DFT results

crystal & symmetry & method & result \\
\hline
SrSn$_{2}$I$_{6}$ & C2/m, no. 12 & r²SCAN+rVV10 & effective hole mass along a direction 8° from the a axis 1.2 m_0; effective mass of holes at 8° to the ab-plane normal 2.0 m_0; hole effective mass along b 2.0 m_0 \\
LiHSeO$_{3}$ & P2$_{1}$2$_{1}$2$_{1}$, no. 19 & r2SCAN & hole effective mass along the a axis 3.1 m_0; hole effective mass along b 4.8 m_0; m$_{h}$* along c 11 m_0 \\
C$_{14}$H$_{18}$MgO$_{6}$ & P2$_{1}$/c, no. 14 & r²SCAN+rVV10 & hole effective mass along b 1.9 m_0; hole effective mass at 2° from the c axis 6.5 m_0 \\
NaCrHf$_{2}$F$_{11}$ & P$\bar{1}$, no. 2 & r²SCAN+U & m$_{h}$* along [110] 7.1 m_0 \\
ordered Rb$_{0.2}$K$_{0.8}$H & C2/m, no. 12 & r2SCAN & effective hole mass along a direction 6° from the a axis 1.5 m_0; hole effective mass along b 1.8 m_0; effective mass of holes at 6° to the ab-plane normal 2.3 m_0 \\
C$_{2}$H$_{5}$CuINS & P31c, no. 159 & r²SCAN+rVV10 & hole effective mass in the ab plane 17 m_0; m$_{h}$* along c 0.68 m_0 \\
Fr$_{2}$Hf(BO$_{3}$)$_{2}$ & R$\bar{3}$m, no. 166 & r2SCAN & hole effective mass in the ab plane 1.3 m_0 \\
AcTeI & Pmmn, no. 59 & r²SCAN+rVV10 & hole effective mass along b 0.16 m_0; hole effective mass along the a axis 1.4 m_0 \\
C$_{8}$H$_{9}$BrN$_{2}$O$_{4}$ & P$\bar{1}$, no. 2 & r²SCAN+rVV10 & hole effective mass along b 10 m_0 \\
InVF$_{6}$ & R$\bar{3}$, no. 148 & r²SCAN+U & hole effective mass in the ab plane 16 m_0; m$_{h}$* along c 37 m_0 \\
KSF$_{5}$ & Pnma, no. 62 & r2SCAN & m$_{h}$* along c 7.7 m_0; hole effective mass along b 14 m_0; hole effective mass along the a axis 36 m_0 \\
Sn4GeTe4Se & R3m & r²SCAN+rVV10 & hole effective mass in the ab plane 0.26 m_0; m$_{h}$* along c 1.1 m_0 \\
orthorhombic HoMnO$_{3}$ & - & r²SCAN+U & hole effective mass along b 1.8 m_0; hole effective mass along the a axis 2.6 m_0; m$_{h}$* along c 4.6 m_0 \\
NaAgF$_{6}$ & R$\bar{3}$, no. 148 & r2SCAN & hole effective mass in the ab plane 5.2 m_0; m$_{h}$* along c 3.8 m_0 \\
Sr$_{2}$NpSe$_{4}$ & Pbam, no. 55 & r²SCAN+rVV10 & m$_{h}$* along c 2.0 m_0; hole effective mass along the a axis 2.9 m_0; hole effective mass along b 25 m_0 \\
PrH$_{2}$Br & R$\bar{3}$m, no. 166 & r²SCAN+rVV10 & hole effective mass in the ab plane 0.20 m_0 \\
ordered Sr$_{0.5}$Ca$_{0.5}$O$_{2}$ & C2/m, no. 12 & r2SCAN & effective hole mass along a direction 4° from the a axis 1.2 m_0; hole effective mass along b 4.0 m_0; effective mass of holes at 4° to the ab-plane normal 5.4 m_0 \\
Ca$_{7}$ZrN$_{6}$ & Ibam, no. 72 & r2SCAN & m$_{h}$* along c 2.6 m_0; hole effective mass along the a axis 3.1 m_0; hole effective mass along b 3.3 m_0 \\
BaY$_{2}$MnS$_{5}$ & I4/mcm, no. 140 & r2SCAN & hole effective mass in the ab plane 2.8 m_0; m$_{h}$* along c 2.0 m_0 \\
BaAc$_{2}$PtO$_{5}$ & P4/mbm, no. 127 & r2SCAN & hole effective mass in the ab plane 4.8 m_0; m$_{h}$* along c 1.5 m_0 \\
Na$_{3}$In$_{3}$HfS$_{8}$ & R$\bar{3}$m, no. 166 & r2SCAN & hole effective mass in the ab plane 0.77 m_0; m$_{h}$* along c 8.3 m_0 \\
BaCa4Cu2N4 & P4/ncc & r2SCAN & hole effective mass in the ab plane 7.3 m_0; m$_{h}$* along c 1.3 m_0 \\
Rb$_{3}$NdHo$_{2}$Te$_{6}$ & C2/m, no. 12 & r²SCAN+rVV10 & hole effective mass along the a axis 0.38 m_0; hole effective mass along b 0.38 m_0; out-of-plane hole effective mass (⊥ ab) 2.5 m_0 \\
Rb$_{5}$AsS$_{4}$F$_{2}$ & Amm2, no. 38 & r²SCAN+rVV10 & hole effective mass along b 3.3 m_0; m$_{h}$* along c 9.5 m_0 \\
C20H10N4O4 & Cmce & r²SCAN+rVV10 & hole effective mass along b 5.1 m_0 \\
RbTl$_{2}$SeF & P2$_{1}$/m, no. 11 & r²SCAN+rVV10 & hole effective mass along b 0.31 m_0; hole effective mass along the a axis 0.37 m_0; out-of-plane hole effective mass (⊥ ab) 14 m_0 \\
cinnabar (HgS) & P3$_{2}$21, no. 154 & r²SCAN+rVV10 & hole effective mass in the ab plane 1.4 m_0; m$_{h}$* along c 3.0 m_0 \\
K2LaCl5 & Pnma & r²SCAN+rVV10 & hole effective mass along the a axis 1.4 m_0; hole effective mass along b 45 m_0; m$_{h}$* along c 46 m_0 \\
Rb$_{2}$MnHCl$_{6}$ & I4/mmm, no. 139 & r²SCAN+U+rVV10 & hole effective mass in the ab plane 4.6 m_0; m$_{h}$* along c 0.38 m_0 \\
Na$_{2}$MgZr$_{2}$Se$_{6}$ & C2/m, no. 12 & r²SCAN+rVV10 & hole effective mass along b 0.41 m_0; hole effective mass along the a axis 0.41 m_0; out-of-plane hole effective mass (⊥ ab) 6.8 m_0 \\
AgC$_{4}$O$_{2}$Br$_{2}$ & P2$_{1}$/c, no. 14 & r²SCAN+rVV10 & hole effective mass along the a axis 0.95 m_0; hole effective mass along b 1.1 m_0 \\
Ta(PO4)2 & Pnma & r2SCAN & hole effective mass along b 3.7 m_0; m$_{h}$* along c 8.1 m_0; hole effective mass along the a axis 29 m_0 \\